{"formula": "Rb4CdCl6", "sg": "R-3c", "case": "neutral Cl vacancy, Cl-rich", "xc": "r2SCAN+rVV10", "unrelaxed defect formation energy [eV]": 4.38, "ΔM_net [μ_B]": 1}
{"formula": "D023 MnPd3", "case": "neutral Mn-site vacancy, in the manganese-rich limit", "xc": "DFT-r2SCAN", "unrelaxed defect formation energy [eV]": 2.76, "ΔM_net [μ_B]": 3.9}
{"formula": "YRh4B4", "sg": "P42/nmc", "case": "neutral Rh vacancy, Rh-rich", "xc": "DFT-r2SCAN", "unrelaxed defect formation energy [eV]": 2.68, "ΔM_net [μ_B]": 0.0}
{"formula": "orthorhombic BaCu(CO3)F2", "sg": "Pbcm", "case": "neutral Cu-site vacancy, in the copper-rich limit", "xc": "DFT-r2SCAN", "unrelaxed defect formation energy [eV]": 4.69, "ΔM_net [μ_B]": 1}